[r2SCAN meta-GGA] Ca2Ru3O8 in C2/m: hole effective mass along b = 3.5 m_e, hole effective mass at 4° from the c axis = 6.8 m_e
[r²SCAN shifted to the HSE06 gap] wollastonite-type calcium metagermanate: n (E ∥ b, λ = 589 nm) = 1.69, 589 nm refractive index along an indicatrix axis inclined at 33° to a = 1.70, refractive index at 589 nm at 40° to the c axis = 1.74
[r²SCAN+U+rVV10 shifted to the HSE06 gap] Cs5CrCl8 in Cmmm: long-wavelength refractive index = 1.55, high-frequency relative permittivity = 2.39, real part of the complex refractive index at 589 nm = 1.57, Δn (long-wavelength limit) = 0.009, Δn at 589 nm = 0.011, V-number = 36
[r2SCAN meta-GGA] dizirconium silicide in I4/mmm: mean Bader atomic volume of zirconium = 16.6 Å^3, mean Bader atomic volume of silicon = 25.2 Å^3
[r²SCAN+U] Sr3V2O6 in P-1: average electron effective mass = 10.00 m_e
[r2SCAN meta-GGA] HfFeNi4 in F-43m: ħω_p (intraband, unscreened) = 2.90 eV, first (lowest) plasmon energy = 9.48 eV, localized surface plasmon resonance quality factor −ε1/ε2 at 633 nm = 0.56, solar-weighted absorptance of an optically thick sample = 34 %, daylight transmittance of a 10 nm film = 24 %, mean ε2 over 800–2500 nm (interband only, no Drude term) = 67
[r2SCAN meta-GGA] CaCo12B6 in R-3m: net magnetic moment μ = 0.5 μ_B/atom
[r2SCAN meta-GGA] AgMgRuF6 in P-31c: elastic stiffness C11 = 99.9 GPa, elastic stiffness C12 = 59.5 GPa, elastic stiffness C13 = 44.5 GPa, elastic stiffness C33 = 53.3 GPa, elastic stiffness C44 = 16.5 GPa, elastic stiffness C15 = 3.9 GPa
[r²SCAN+rVV10] KTlWSe4 in P21/m: tungsten electric field gradient (Vzz) = 5.01 ×10²¹ V/m², W-site field-gradient asymmetry parameter = 0.45
[r2SCAN meta-GGA] Cu4FeGe2S7 in C2: largest sphere-integrated spin magnetic moment = 3.20 Bohr magnetons
[HSE06 hybrid DFT] V4O3F9 in P1: theoretical minimum direct band gap = 2.51 eV
[r2SCAN meta-GGA] La2Pd2Pt6Sb in Amm2: volume-normalized absorption cross section of a small nanosphere in water (400–700 nm) = 16 μm²/μm³, volume-normalized absorption cross section of a small nanosphere in water (700–1350 nm) = 4.3 μm²/μm³